Simulation summary

| Crystal | Space group | System | Method | Result |
|---|---|---|---|---|
| tetragonal RuCs2Br5Cl | No. 107 | - | HSE06 | calculated band gap Eg 1.7 eV |
| hexagonal Mo2K3O7Br | No. 194 | - | r2SCAN | occupation n_4p per Br atom 5.7; occupied Br 4p band centre relative to the VBM -0.18 eV |
| monoclinic FePbCl5 | No. 15 | - | HSE06 | calculated band gap Eg 1.9 eV |
| monoclinic Zn2Pd3Sc4 | No. 12 | - | r2SCAN | unscreened Drude plasma energy 3.57 eV; lowest unscreened intraband plasma energy over electric-field directions 3.29 eV; lowest plasmon frequency 12.14 eV; localized surface plasmon resonance quality factor −ε1/ε2 at 633 nm 0.06; percentage of solar radiation absorbed by an opaque slab 44 %; light transmittance τv of a 10 nm layer 37 % |
| triclinic NiBa2Te4O10Cl2 | No. 2 | - | r2SCAN+U | B/G 1.84; longitudinal speed of sound 3.69 km/s; S-wave velocity VS 2.07 km/s; mean sound velocity vm 2.31 km/s; Debye temperature TD 259 K; κL,min 0.62 W/(m K) |
| monoclinic Au3Pd2Mn2 | No. 12 | - | r2SCAN | B0 145 GPa |
| monoclinic SnNaF5 | No. 15 | - | r2SCAN | E(VB) − E(VB−1) 0.00 eV |
| monoclinic C16H8N4 | No. 14 | - | r2SCAN+rVV10 | E above hull 304 meV/atom; cohesion energy 5.60 eV atom⁻¹; density 1.52 g/cm3 |
| monoclinic Al2Zn3Mg2 | No. 12 | - | r2SCAN | resistivity–mean free path product along the worst axis 10.5 ×10⁻¹⁶ Ω m² |
| monoclinic C12H12N2O2 | No. 14 | - | r2SCAN+rVV10 | E above hull 209 meV/atom; cohesion energy 5.00 eV atom⁻¹; density 1.52 g/cm3 |
| tetragonal Zn3VZr4 | No. 123 | - | r2SCAN | occupation n_4d per Zr atom 3.4; barycentre of the filled part of the Zr 4d band referenced to the Fermi energy -1.75 eV; occupation n_3d per V atom 3.8; barycentre of the filled part of the V 3d band referenced to the Fermi energy -1.82 eV; occupation n_3d per Zn atom 9.9; barycentre of the filled part of the Zn 3d band referenced to the Fermi energy -7.28 eV |
| orthorhombic Ba2BN2F | No. 62 | - | r2SCAN shifted to the HSE06 gap | optical absorption edge at 1 μm⁻¹ (direct transitions only) 3.96 eV; calculated absorption onset energy minus bandgap 0.27 eV; optical absorption edge at 10 μm⁻¹ (direct transitions only) 4.19 eV; α_dir(589 nm) 0.00 per μm; ideal solar cell efficiency for a 0.5 μm thick absorber with direct absorption only 0.1 % |
| orthorhombic InPd3 | No. 59 | - | r2SCAN | average interband dielectric loss factor ε″ over the 800–2500 nm band 30 |
| tetragonal InIr2Mg2 | No. 127 | - | r2SCAN | formation energy from the elements -0.3 eV atom⁻¹ |
| monoclinic ScTmGe2O7 | No. 5 | - | r2SCAN | hole mass 6° off [10−1] 1.4 m_e; hole mass 12° off [101] 6.6 m_e; hole mass along the b-axis 7.5 m_e |
| YTa(PO4)2(SO4) | Cc | - | r2SCAN shifted to the HSE06 gap | real part of the refractive index for E ∥ b at 589 nm 1.66; refractive index at 589 nm at 4° to the c axis 1.66; refractive index at 589 nm for light polarized almost perpendicular to the bc plane 1.68 |
| monoclinic Ag6AtCl5 | No. 12 | - | r2SCAN + SOC | valence-band spin-splitting energy 0.00 meV; VB spin-splitting coefficient α 0.00 eV Å; conduction-band spin splitting Δc 0.00 meV; spin-splitting coefficient α for conduction electrons 0.00 eV Å |
| orthorhombic AlAgTi | No. 74 | - | r2SCAN | unscreened Drude plasma energy 3.81 eV; lowest unscreened intraband plasma energy over electric-field directions 3.65 eV; lowest plasmon frequency 13.56 eV; localized surface plasmon resonance quality factor −ε1/ε2 at 633 nm 0.24; percentage of solar radiation absorbed by an opaque slab 43 %; light transmittance τv of a 10 nm layer 31 % |
| tetragonal WLi2SiN4 | No. 82 | - | r2SCAN + SOC | valence-band spin-splitting energy 150 meV; conduction-band spin splitting Δc 0.00 meV; spin-splitting coefficient α for conduction electrons 0.10 eV Å |
| orthorhombic Ir2Rh2FeY2B4 | No. 69 | Mössbauer signal from 193Ir nuclei | r2SCAN | iridium isomer shift referenced to metallic iridium 0.91 mm/s |
| C8H12N2O4S2Zn | P21 | - | r2SCAN+rVV10 | C44 14.4 GPa; C55 9.4 GPa; C66 9.2 GPa; C15 -1.9 GPa; C25 -1.3 GPa; C35 1.8 GPa |
| monoclinic LaSb3S6 | No. 11 | - | r2SCAN+rVV10 | EFG Vzz (La) -4.01 ×10²¹ V/m²; EFG asymmetry parameter η at the La site 0.43; La NQCC (absolute value) 20.0 MHz; highest-frequency La NQR line 4.20 MHz |
| WFeB | Pnma | - | r2SCAN | logarithmic volume derivative of the magnetic moment 2.58; B 284 GPa |
| monoclinic VBaKS4 | No. 11 | - | r2SCAN+rVV10 | hole mass along the b-axis 0.63 m_e; hole mass 14° off the a-axis 3.0 m_e; hole effective mass at 14° from the normal to the ab plane 17 m_e |
| La6Ag2N | P21/c | - | r2SCAN | mean atoms-in-molecules (AIM) basin volume for La 30.5 Å³; mean atoms-in-molecules (AIM) basin volume for Ag 35.4 Å³; mean atoms-in-molecules (AIM) basin volume for N 15.2 Å³ |
| tetragonal CuMgLaGe2 | No. 119 | - | r2SCAN | mean atoms-in-molecules (AIM) basin volume for La 23.1 Å³; mean atoms-in-molecules (AIM) basin volume for Mg 6.1 Å³; mean atoms-in-molecules (AIM) basin volume for Cu 17.7 Å³; mean atoms-in-molecules (AIM) basin volume for Ge 26.7 Å³ |
| Na3BaEu2BiSb2 | Amm2 | - | r2SCAN+U | average spin moment per Eu atom including induced moments 6.98 μB |
| MoInSn | Fddd | - | r2SCAN | bare plasma frequency ωpl 2.51 eV; Fermi-surface rms average of vF 3.19 ×10⁵ m/s; bulk resistivity × electron mean free path 26.3 ×10⁻¹⁶ Ω m²; min. plasma freq. 2.17 eV; maximum plasma frequency 2.69 eV; ρ0λ along the best axis 22.8 ×10⁻¹⁶ Ω m² |
| cubic IrHfSr2O6 | No. 225 | - | r2SCAN | shear modulus G 88.3 GPa; Young's modulus (Y) 229 GPa; ν 0.30; density 8.18 g/cm3; B 190 GPa; universal anisotropy index A^U 0.73 |
| monoclinic BiRaBS4 | No. 12 | - | r2SCAN+rVV10 shifted to the HSE06 gap | optical absorption edge at 1 μm⁻¹ (direct transitions only) 3.05 eV; calculated absorption onset energy minus bandgap 0.30 eV; optical absorption edge at 10 μm⁻¹ (direct transitions only) 3.20 eV; α_dir(589 nm) 0.00 per μm; ideal solar cell efficiency for a 0.5 μm thick absorber with direct absorption only 3.6 % |
| half-Heusler BiNiGd | - | - | r2SCAN | B0 85 GPa |
| cubic IrRhFeMg | No. 216 | Mössbauer signal from 193Ir nuclei | r2SCAN | iridium isomer shift referenced to metallic iridium -0.01 mm/s; ΔEQ(Ir) 0.00 mm/s |